With ωB97X-D3(BJ), we obtain for gaseous Si(OMe)2(OEt)⁺ (singlet, cation of: ethoxodimethoxosilicon) a zero-point energy of 4.329 eV.
Calculations on gaseous GeOBr⁻ (singlet, anion of: bromooxogermanium) with ωB97X-D3(BJ) yield a zero-point energy of 0.081 eV.
With ωB97X-D3(BJ), we obtain for gaseous Si(OtBu)3 (name: tris(tert-butoxo)silicon) a zero-point energy of 10.401 eV.
Calculations on gaseous AsH(OMe)⁺ (singlet, cation of: hydrido(methoxo)arsenic) with ωB97X-D3(BJ) yield a zero-point energy of 1.365 eV, a lowest harmonic wavenumber of 142 cm-1 and a highest harmonic wavenumber of 3210 cm-1.
With ωB97X-D3(BJ), we obtain for gaseous NCO⁻ (singlet, anion of: the neutral radical of the isocyanato ligand) a zero-point energy of 0.298 eV.
With ωB97X-D3(BJ), we obtain for gaseous TiCl3(O2CH)⁺ (doublet, rearranged, cation of: trichloro(formato)titanium) a zero-point energy of 0.753 eV, a lowest harmonic wavenumber of 34 cm-1 and a highest harmonic wavenumber of 3053 cm-1.
With ωB97X-D3(BJ), we obtain for gaseous GaMe(SiMe3)⁺ (singlet, cation of: methyl(trimethylsilyl)gallium) a zero-point energy of 4.029 eV.
With ωB97X-D3(BJ), we obtain for gaseous InH2(AsH3)⁺ (singlet, cation of: (arsine)dihydridoindium) a zero-point energy of 1.020 eV, a lowest harmonic wavenumber of 29 cm-1 and a highest harmonic wavenumber of 2384 cm-1.
Calculations on gaseous Si(iBu)Cl2⁺ (singlet, cation of: dichloro(isobutyl)silicon) with ωB97X-D3(BJ) yield a zero-point energy of 3.457 eV.
With ωB97X-D3(BJ), we obtain for gaseous PbF (name: lead monofluoride) a zero-point energy of 0.033 eV and a harmonic wavenumber of 525 cm-1.
With ωB97X-D3(BJ), we obtain for gaseous YI2⁺ (singlet, cation of: yttrium diiodide) a zero-point energy of 0.037 eV.
With ωB97X-D3(BJ), we obtain for gaseous Ga(OEt)3 (name: triethoxogallium) a zero-point energy of 5.784 eV.